Crystal, Symmetry, Case, Functional, Remark, Surface energy [J/m²]
K2PdF3Br, Amm2, "(010) surface, 14.8 Å film", r²SCAN+D3(BJ), -, 0.52
PbO2, Pnma, "(100) surface, 12.2 Å film", DFT-PBEsol, -, 0.55
tetragonal Al4InPSb4(1 0 0) surface, "I-4, no. 82", 14.4 Å slab, DFT-r2SCAN, -, 1.02
Nb4V2Mo3, P-3m1, "(11-20) surface, 9.0 Å film", vdW-DF-cx, doubtful: it includes the strain energy of another functional's geometry, 2.90
Sc3S2, R-3c, "(0001) surface, 8.8 Å film", DFT-PBEsol, -, 1.37
hexagonal AuYSi(10-10) surface, "P-62m, no. 189", 12.0 Å slab, r²SCAN+rVV10+SOC, doubtful: it includes the strain energy of another functional's geometry, 1.82
rhombohedral ScCaSe2(11-20) surface, "R-3m, no. 166", 5.9 Å slab, DFT-PBEsol, -, 0.93
rhombohedral GaHf2N(11-20) surface, "R-3m, no. 166", 9.5 Å slab, r²SCAN+SOC, doubtful: it includes the strain energy of another functional's geometry, 1.98
tetragonal ZnCu2CaBa2O6(1 0 1) surface, "P4/mmm, no. 123", 7.3 Å slab, DFT-PBEsol, -, 0.68
monoclinic Cu5Ni4Co(1 0 0) surface, "C2/m, no. 12", 12.4 Å slab, WC, doubtful: it includes the strain energy of another functional's geometry, 2.63
orthorhombic Cu9Ag(1 1 0) surface, "Pmmm, no. 47", 6.3 Å slab, r²SCAN-L, doubtful: it includes the strain energy of another functional's geometry, 1.23
KHfO3, C2/c, "(010) surface, 11.4 Å film", SevenNet-l3i5 (machine-learned potential), -, 1.08
tetragonal Al2SbBi(1 1 0) surface, "I-42d, no. 122", 8.8 Å slab, sX-LDA, doubtful: it includes the strain energy of another functional's geometry, 0.62
rhombohedral Al2Ag2Co(11-20) surface, "R3m, no. 160", 5.6 Å slab, DFT-PBEsol, -, 1.24
CrIr2Rh, I4/mmm, "(100) surface, 7.5 Å film", DFT-r2SCAN, doubtful: it includes the strain energy of another functional's geometry, 2.92
tetragonal SnGeSe4(1 0 1) surface, "P-42c, no. 112", 5.0 Å slab, DFT-PBEsol, -, 0.08
orthorhombic ZnCdS2(0 1 0) surface, "Pna21, no. 33", 11.9 Å slab, Stillinger-Weber (force field), -, 1.04
Co3NiSiGe, Pmn21, "(100) surface, 3.7 Å film", MACE-MPA-0 (machine-learned potential), -, 1.83
CoAu3Al6, P3m1, "(11-20) surface, 6.3 Å film", MACE-MPA-0 (machine-learned potential), -, 1.05
trigonal BiIn2NiPd(11-20) surface, "P3m1, no. 156", 6.7 Å slab, DFT-r2SCAN, -, 0.70
monoclinic Fe2La2P2N(1 1 0) surface, "C2/m, no. 12", 10.4 Å slab, DFT-PBEsol, -, 1.55
hexagonal TiCuGe(11-20) surface, "P63mc, no. 186", 8.1 Å slab, WC, doubtful: it includes the strain energy of another functional's geometry, 1.89
monoclinic BiY6Se5(0 1 0) surface, "C2/m, no. 12", 6.1 Å slab, DFT-r2SCAN, -, 0.95
monoclinic Ni5Fe2(1 0 0) surface, "C2/m, no. 12", 10.0 Å slab, EAM (force field), -, 1.99
Ti2Ta2Zn, Fmmm, "(100) surface, 6.9 Å film", DFT-HSE06, doubtful: it includes the strain energy of another functional's geometry, 2.22
cubic MgBa2SO6(1 1 0) surface, "Fm-3m, no. 225", 8.2 Å slab, DFT-PBEsol, -, 1.04
tetragonal Sc2GeTe4(1 0 0) surface, "I-4m2, no. 119", 8.7 Å slab, DFT-PBEsol, -, 0.36
tetragonal Rh2NdB2C(1 0 0) surface, "I4/mmm, no. 139", 3.8 Å slab, DFT-r2SCAN, -, 1.71
monoclinic MoBaO4(1 0 0) surface, "P21/m, no. 11", 13.8 Å slab, DFT-PBEsol, -, 0.36
tetragonal HfBa2S2Se2(1 0 0) surface, "I4/mmm, no. 139", 4.9 Å slab, DFT-PBEsol, -, 0.45
Pb2SeO4F2, C2/c, "(001) surface, 8.3 Å film", DFT-r2SCAN, -, 0.32
tetragonal ZnAg2La3(1 0 1) surface, "P4/mmm, no. 123", 10.6 Å slab, r²SCAN+SOC, -, 1.06